DFT results

Calculations on the 16-formula-unit anatase TiO2 cell containing 1 Al_Ti and 1 Cl_O (lowest-energy configuration found, zero stress, space group P1) with DFT (LDA) (remark: not checked against measurements) yield a theoretical band gap Eg of 2.09 eV. With HISS, we obtain for substitutional N at the O site in a-InGaZnO with In:Ga:Zn = 2:1:1 (O site originally coordinated by Ga (1.87 Å) and two In (2.05 and 2.14 Å)) (remark: a learned potential made the glass; not checked against measurements, and a related check on crystals missed; a single hole may be bound too weakly; one site in one model) an effective Hubbard correlation energy U of the defect of 1.39 eV. Calculations on Mn_{Al} in wurtzite AlN (charge state 0, 4 unpaired spins, defect concentration 1e20 cm⁻³, isotropic average) with PBEsol (partly with r²SCAN force constants) + T-matrix and Boltzmann transport (remark: the same calculation in r2SCAN missed its lab check; leaves out scattering by the defect's spin or reorientation; sensitive to a small gap between the defect's levels) yield a lattice thermal conductivity at room temperature with defect scattering from the mass difference only of 211 W m-1 K-1 and a κ_lat at room temperature with the defect modeled as a pure force-constant perturbation of 146 W m-1 K-1. With r²SCAN with HSE06 band edges, we obtain for As_{N} in Al3N4Y (Cm, monoclinic) (chemically ordered alloy, 2a site, 4 Al neighbors, mean bond length 2.02 Å, elemental reservoirs) (remark: a lower state may be missing; not checked against measurements) a defect formation enthalpy with the Fermi energy at midgap of 1.33 eV and a favoured charge state with the Fermi energy at the middle of the band gap of 0.00 e.